Calculations on the reaction Ru(acac)2* → Ru(acac)* + acac* on Ru(10-15) (acac: acetylacetonate) with rev-vdW-DF2 (remark: this method missed its lab check; the barrier may be too low, as DFT didn't follow the whole path) yield a barrier height from the adsorbed reactant to the transition state of 0.31 eV.
With optB88-vdW//rev-vdW-DF2, we obtain for dissociation of adsorbed cyclo[CH2CH2CH2CH2CHCH] into cyclo[CH2CH2CH2CHCHCH]* and H* on Mo(110) (remark: the same calculation in rev-vdW-DF2 missed its lab check) a barrier height from the adsorbed reactant to the transition state of 0.24 eV and an apparent activation energy relative to the gas-phase reactant of -1.38 eV.